[r2SCAN] Pt3Ga (P4/mbm): calculated E_g = 0.00 eV